Simulation summary

formula, space group, case, theory, remark, solution energy at the highest saddle (against bulk Be) [eV]
hexagonal Zr (zirconium), "P63/mmc, #194", Be interstitial migration, RPBE on r2SCAN geometries, not checked against measurements, 2.04